First-principles data

1. a single Cl adatom on bare InAs(110): rev-vdW-DF2 (remark: not checked against measurements) adatom adsorption energy, E_ads = E(slab+atom) − E(slab) − E(atom) -2.572 eV
2. scission of the Si-O bond of SiF₃-OSi(CH₃)₃ by water in aqueous medium, with SiF₃-OSi(CH₃)₃ a cluster model of a silylated oxide or low-k film, associative mechanism, in pure water, 3 extra water molecules treated explicitly: r²SCAN-D4/SMD//B3LYP-D4 (remark: this method missed its lab check) Gibbs free energy barrier at 25 °C (largest rise from the reactants or any preceding minimum) 38.5 kJ mol⁻¹, log10(k_Eyring/s⁻¹) per bond at 25 °C in pure water 6.1